First-principles data

HSE run on 3C-SiC, P–vacancy complex (P(Si)–V(Si)) (remark: P_Si–v_Si can rearrange into a lower defect; shallow levels aren't counted) finished: q_min (most negative stable charge) = -1 e
r²SCAN run on cubic diamond (C), Si–Sn complex (Si(C)–Sn(C)) finished: E_rel (lowest found at r = 2.52 Å, q = 0, zero at the nearest pair) = -3.76 eV, E_rel (lowest found at r = 2.95 Å, q = 0, zero at the nearest pair) = -3.82 eV, E_rel (lowest found at r = 3.56 Å, q = 0, zero at the nearest pair) = -3.52 eV
r²SCAN run on marcasite-type FeSe₂(101) slab (Pnnm), Se termination above Fe finished: mean in-plane tensile surface stress = 0.3 N/m
r²SCAN run on Ni7PdSi8 (P-1), dilute P solute (remark: it replaces Si) finished: enthalpy of dissolution per solute atom at saturation = 0.38 eV, solute misfit volume = -0.2 Å³ per solute atom